Computed values

Compound  Space group  Case  Theory  Remark  Result
CH₃N(CH)CH₂ on Al/Rh-terminated RhAl(110)  -  -  rev-vdW-DF2  this method missed its lab check  formation energy (against CH4(g), NH3(g) and H2(g)) 3.09 eV
low-density amorphous structure of InGaZnO₄ at 5.53 grams per cubic centimetre  -  O atom (bonded to 1 In, 1 Ga and 1 Zn; 2.96 Å from the defect) at an O vacancy holding one H (charge -1; as H on metal; the missing O was bonded to 1 Ga and 2 Zn; nearest metals Zn at 1.8 Å, Zn at 2.5 Å, Ga at 2.7 Å, Zn at 3.4 Å and Ga at 3.8 Å)  r²SCAN  such values missed their lab check; a learned potential made the glass; metals trap two of the electrons, and in HSE06 such forms are almost never as stable as charge +1  quadrupole coupling C_Q of ¹⁷O 3.59 MHz; field-gradient asymmetry η 0.72
the aqueous reaction SiH(OH)(NH2)(SiH3) + H2O → Si(OH)2(NH2)(SiH3) + H2  -  undissociated molecules at 1 mol/L in pure water, no explicit solvent  LC-ωPBE-D3(BJ)/SMD//B3LYP-D4  checked against only a few measurements  Gibbs energy of reaction at 25 °C -81.5 kJ/mol
SnO2 (P42/mnm) with Br on 2.08% of the O sites (1.1×10²¹ cm⁻³)  -  periodic array of neutral dopants, at the undoped r2SCAN lattice, site symmetry m, no spin-orbit coupling  HSE06 on r2SCAN geometries  not checked against measurements; another form is close in energy, and other methods may prefer it  shift of the valence band edge on doping (aligned at the host's cores) -0.011 eV; spectral weight kept by the valence band edge 85 %; share of the valence band edge on Br 4.4 %; shift of the conduction band edge on doping (aligned at the host's cores) -0.117 eV; spectral weight kept by the conduction band edge 98 %; share of the conduction band edge on Br 1.2 %
SiIOC(CH₃)(CHC(CH₃)(O))* → acac* + SiI* on the Si-terminated NiSi₂(111) surface  -  acac: acetylacetonate  optB88-vdW//rev-vdW-DF2  not checked against measurements  reaction energy (each species adsorbed separately) 0.60 eV
the aqueous cleavage of the Si-O bond of Si(OH)3-OHf(OH)3 (a cluster model of a silicate of Hf) by HF with H3O⁺  -  3 further explicit waters, etchant at 1 mol/L, its parts already together, associative path  PBE0-D3(BJ)/SMD//B3LYP-D4  this method missed its lab check; the metal has fewer neighbors than in many solids, so may react far more easily than its film; the metal may hold too few waters; forms with a further bridge, which can be much lower, were left out  Gibbs energy barrier at 25 °C (largest rise from the reactants or any minimum reached first) 62.2 kJ/mol; log10 of the Eyring rate per bond in s⁻¹ (25 °C, 1 mol/L of preassociated etchant) 1.9
N vacancy with added Cl near the interface of SiO2 on Si3N4  -  a-SiO₂ side of interface 1, d = 1.1 Å  HSE06  one site in one model  net spin moment (charge state +2) 0.00 μB; length of the Cl atom's shortest bond, to Si (charge state +2) 2.125 Å; intrinsic atomic orbital (IAO) charge of the Cl atom (charge state +2) -0.09 e
Ge(110), with one H on each top Ge atom  -  etch step (*Ge)(*GeH)2GeH + H2O(g) + H2O(g) → (*Ge)(*GeH)GeH(OH) + *GeH2 + H2O(g) (H2O breaking the Ge-Ge chain bond, with a second H2O as the proton's relay), 1.36 nm² cell  r2SCAN+rVV10  this method missed its lab check on barriers  activation barrier (from the adsorbed state) 1.97 eV; transition-state energy (relative to the separated reactants) 1.44 eV; reverse barrier (from the adsorbed products) 0.83 eV
cubic BN  -  Cl_N, charge state +2, free-carrier scattering neglected, defect concentration 1 × 10²⁰ cm⁻³  r2SCAN + T-matrix and Boltzmann transport  this method missed its lab check on dopants that give free carriers  lattice thermal conductivity at 300 K (with only the defect's mass change) 490 W/(m K)
W(110)-(2×1)-O (0.5 ML, threefold hollow sites)  -  reaction H2 → H* + H* (on the surface's metal atoms), A = 1.13 nm², P = 10 Pa  transition-state theory on optB88-vdW//r2SCAN+rVV10  r2SCAN+rVV10 missed its lab check on barriers; assumes that the H is carried off  log10 of the net rate per site in s⁻¹, ignoring competing reactions (150 °C) 2.6; log10 of the net rate per site in s⁻¹, ignoring competing reactions (250 °C) 2.8; log10 of the net rate per site in s⁻¹, ignoring competing reactions (350 °C) 3.0; log10 of the net rate per site in s⁻¹, ignoring competing reactions (450 °C) 3.1
Si  -  Zn_Si–Al_Si center, charge 0, spin 1/2, about Cs symmetry, nucleus: Si with 1 Zn at 2.32 Å and 3 Si at 2.33 to 2.36 Å, 4.06 Å from the atom with the most spin  HSE06  the cell is far too small for this state; rough, as it's sensitive to the k-mesh; the isotropic part lacks core polarization  isotropic ²⁹Si hyperfine coupling a 13.6 MHz; axial ²⁹Si hyperfine coupling b (A∥ = a + 2b) -1.52 MHz
the gas-phase dissociative electron attachment e⁻ + RuOBr2 → RuOBr⁻ + Br  -  -  B2GP-PLYP-D3(BJ)//ωB97X-D3(BJ)  not checked against measurements; a ground state's spin is unsure  thermochemical threshold energy at 0 K 0.89 eV
HBr adsorbed on bare α-Al2O3(0001)  -  coverage 0.73 per nm², reacted: split into Br (on Al) and H (on O), 1 Br-H bond opened  r2SCAN+rVV10  -  nonlocal dispersion term of the adsorption energy -0.13 eV
reaction H2* + Cl* → HCl* + H* on Si-terminated C54-TiSi2(111)  -  -  r2SCAN+rVV10//rev-vdW-DF2  not checked against measurements  reaction energy (each species adsorbed separately) 0.55 eV
amorphous indium gallium zinc oxide with an atomic ratio of In:Ga:Zn = 3:1:1  -  In atom (bonded to 6 O; 2.50 Å from the defect) at an O vacancy holding two H (charge +2; as one H on metal and a hydroxyl; the missing O was bonded to 3 In; nearest metals In at 1.8 Å, In at 2.5 Å, In at 2.7 Å, Zn at 3.3 Å and In at 3.5 Å)  r²SCAN  not checked against measurements; a learned potential made the glass; without the cell's charged background, about 0.2 eV higher per unit of positive charge; with the core hole its sign may differ  initial-state In 1s binding-energy shift (relative to its element's mean in the defect-free film) 0.08 eV; initial-state In 1s binding-energy shift (relative to the same atom without the defect) -0.08 eV
borophosphosilicate glass with a 3:2:14 molar ratio of boron to phosphorus to silicon (model composition Si₂₈B₆P₄O₇₅)  -  one He atom  transition-state theory on PBE0-D3(BJ) on r2SCAN+rVV10 geometries  not checked against measurements; the glass is a bond-switching model; uncertain by an order of magnitude or more; a real film may be far more permeable  log10 of the permeability in mol/(m s Pa) (dilute gas, 25 °C, median over 5 cells) -16.2; log10 of the permeability in mol/(m s Pa) (dilute gas, 200 °C, median over 5 cells) -14.9; log10 of the permeability in mol/(m s Pa) (dilute gas, 400 °C, median over 5 cells) -14.3; log10 of the permeability in mol/(m s Pa) (dilute gas, 900 °C, median over 5 cells) -13.7
adsorbate-free, TiO₂-terminated (001) slab of tetragonal SrTiO₃  -  etch step *Ti + *OH + HCl(g) → *Ti-Cl + H2O(g) (HCl turning OH into H2O, with its Cl going to Ti; once the site has reacted with 1 HCl), surface unit cell of 1.21 nm²  transition-state theory on HSE06-D3(BJ)//r2SCAN+rVV10  not checked against measurements; a barrierless path may exist; the barrier may be largely the molecule's release from another site; the products lie above the transition state  log10 of the rate constant of crossing the barrier in s⁻¹ (from the adsorbed state, 25 °C) 5.6; log10 of the rate constant of crossing the barrier in s⁻¹ (from the adsorbed state, 250 °C) 8.8; log10 of the rate constant of crossing the barrier in s⁻¹ (from the adsorbed state, 600 °C) 10.5
C₂H₂(ads) → CHC(ads) + H(ads) on Mo(110) at an O precoverage of 10.7 nm⁻²  -  1.12 nm² surface supercell  RPBE//rev-vdW-DF2  the layer rearranges into a lower form than its reference; the layer has a lower arrangement that the search missed; the layer rearranges into a higher form than its reference, and a lower one may exist  reverse activation barrier from the separately adsorbed products 0.96 eV
gas-phase dissociation i-C3F7OCH3 → CH3OCFCF3 + CF3  -  parent molecule: heptafluoroisopropyl methyl ether  B2GP-PLYP-D3(BJ)//ωB97X-D3(BJ)  not checked against measurements  bond dissociation energy at 0 K 3.62 eV
Cu at the fcc Ir Σ9 (221)[11̄0] symmetric tilt GB  -  Ir-site substitution, d = 0.6 Å from the GB plane, GB area per solute 0.89 nm²  r²SCAN  this method missed its lab check  segregation energy from a substitutional site in bulk Ir (negative if bound) 0.06 eV
dissociative electron ionisation of an isolated GaHFCl molecule into GaHF⁺, atomic chlorine and 2 outgoing electrons  -  -  CCSD(T)//ωB97X-D3(BJ)  not checked against measurements  thermochemical threshold energy at 0 K 12.30 eV
N on O's site in amorphous In-Ga-Zn oxide (In:Ga:Zn = 1:4:1)  -  at an O site originally bonded to Ga at 1.81 Å, Ga at 1.91 Å, In at 2.12 Å  r²SCAN  a learned potential made the glass; not checked against measurements, and a related check on crystals missed; one site in one model  transition level above valence band (+1/-1) 0.71 eV
Si at the (11-22)[1-100] symmetric tilt grain boundary in hcp Ru  -  substituting for Ru, 4.23 solute atoms per nm²  PBEsol + Landauer transport  the same calculation in r2SCAN missed its lab check on pure metals' clean boundaries; may not be converged  specific resistance added to the clean boundary's 0.34 fΩ m²; specific resistance 0.734 fΩ m²; mean electron reflection probability 55.1 %; Landauer conductance per area 0.7504 ×10¹⁵ S/m²
the gas-phase dissociative ionization e⁻ + (CH2SiH3)2 → SiH3CHCH2SiH3 + H⁺ + 2 e⁻  -  parent molecule: 1,4-disilabutane  PBE0-D3(BJ)//ωB97X-D3(BJ)  not checked against measurements  thermochemical threshold energy at 0 K 17.50 eV
hydrogenated amorphous silicon carbonitride (SiCN:H) with 39% H (modelled as Si36N22C28H54)  -  reaction Si-N + HBr → Si-Br + H-N of one molecule with one Si-N bond, at one 1.77 Å bond picked for a low transition state, with the attacked Si bonded to 1 H, 1 N and 2 C, and the leaving N to 1 H and 2 Si at angles of 114° and 121° to the bond  PBE0-D3(BJ) on r2SCAN+rVV10 geometries  the same calculation in r2SCAN+rVV10 missed its lab check on reaction energies; the glass is a bond-switching model  reaction energy (from the free gas and the empty glass, negative if favourable) -1.73 eV
polar orthorhombic HfO₂  Pca2₁, #29  Inᵢ, most stable configuration on the diffusion path  HSE06  depends on the cell's size; not checked against measurements  lowest principal value of the elastic dipole (positive if it expands the crystal) (charge +3, Fermi level at the valence band top) 26.7 eV; middle principal value of the elastic dipole (positive if it expands the crystal) (charge +3, Fermi level at the valence band top) 32.7 eV; highest principal value of the elastic dipole (positive if it expands the crystal) (charge +3, Fermi level at the valence band top) 52.1 eV
LiCa2Ge3  Pnnm  r2SCAN structure, axes c < a < b  PBEsol + Boltzmann transport with a constant mean free path  the same calculation in r2SCAN missed its lab check; so anisotropic that a polycrystal's value can lie far from the mean; numerically unsure, as it hardly conducts in one direction  apparent carrier density from the size of the mean Hall coefficient at 295 K 0.790 ×10²² cm⁻³
SiOCH, modeled as methylated amorphous SiO₂ with 2.8 Si-CH₃ and 1.4 OH per nm²  -  full inhibitor layer of ethanol (bound by EtOH → C2H5O* + H*, opening a bond of the surface), inhibitor coverage 3.4 nm⁻² (molecules), 1.45 nm² cell  r2SCAN+rVV10  one patch of a glass that a learned potential made; sensitive to the site; the slab may have a lower form; this layer may not form  mean length of the O-Si bonds to the surface 1.63 Å; mean Bader charge of a molecule's largest adsorbed fragment -0.83 e; change in the cell's dipole moment from the uninhibited surface (positive if its positive end points outward) 0.28 e Å
gas-phase dissociative electron attachment e⁻ + Ru(allyl)Br(CO) → Ru(allyl)(CO) + Br⁻  -  -  PBE0-D3(BJ)//ωB97X-D3(BJ)  not checked against measurements  thermochemical threshold energy at 0 K 0.21 eV
As₂Se₃  C2/m, #12  Fᵢ  HSE06  a lower state may be missing; this method missed its lab check  transition level above valence band (+1/-1) 0.38 eV; transition level below conduction band (+1/-1) 0.64 eV
B-Ta₂O₅  -  Naᵢ  HSE06  a lower state may be missing; a less sure level; may be too deep; the host's gap is unsure; this method missed its lab check  transition level above valence band (+1/0) 4.66 eV; transition level below conduction band (+1/0) 0.10 eV
bare Cu(111)  -  reaction HfCp2Me2 → Hf(C5H5)2Me* + Me* (HfCp2Me2 = bis(cyclopentadienyl)dimethylhafnium), 0.88 nm² cell  RPBE//r2SCAN+rVV10  not checked against measurements  reaction energy (from the separated reactants to the adsorbed products) 1.49 eV